First-principles data

crystal; space group; case; observed; functional; remark; electron affinity (EA) [eV]
diaspore (HAlO2); Pnma; (010) surface, 5.7 Å film; -; WC; -; 2.81
thortveitite-type Cd2As2O7; C2/m; (110) surface, 16.4 Å film; -; HSE06@PBE; -; 4.99
BaHCl; -; (100)-cut slab, thickness ≈ 9 Å; -; PBEsol; -; 1.30
monoclinic PbSeO₃; P2₁/m, monoclinic; 2D slab, 1 layer thick; -; r2SCAN+rVV10; -; 1.86
(0 1 0) α-V₂O₅ surface; Pmmn, orthorhombic; 17.5 Å slab; V2O5 (Pmmn): electron affinity = 6.46 eV; PBEsol; -; 5.63
(0 1 0) monoclinic ordered Ga₀.₂₅Al₀.₇₅P₀.₂₅As₀.₇₅ surface; Cm, monoclinic; 6.0 Å slab; -; WC; -; 5.09
ZnSiO3; C2/m; (100) surface, 17.8 Å film; -; PBE; -; 4.91
CsI3; Pnma; (001) surface, 10.1 Å film; -; PBEsol; -; 4.04
14H-CdI₂; -; 2D slab, 1 layer thick; -; LDA; -; 4.21
(11-20) trigonal SnGe₂ surface; P-3m1, trigonal; H-terminated 8.6 Å slab; -; PBE; -; 3.87
ordered InSe₀.₇₅S₀.₂₅; -; Cd atom occupying an In lattice site (CdIn) (site 4 of 4) in a sheet, 6.25% Cd substitution; -; PBEsol; doubtful; 5.69
(0 0 1) tetragonal MgF₂ surface; -; 6.0 Å slab; -; PW91; -; 2.01
(1 0 0) tetragonal ordered Ba₀.₅Sr₀.₅F₂ surface; P4/nmm, tetragonal; 8.4 Å slab; -; HSE06@PBE; -; 0.78
(0 1 0) orthorhombic Ga₃PAs₂ surface; Imm2, orthorhombic; 6.0 Å slab; -; PBE; -; 4.72
(1 0 0) orthorhombic KO₃Cl surface; Pnma, orthorhombic; 6.9 Å slab; -; r2SCAN; -; 0.67
rock-salt ZnO; Fm-3m; (001) surface, 8.5 Å film; ZnO (P63mc): electron affinity = 4.5 eV; PBE; -; 4.31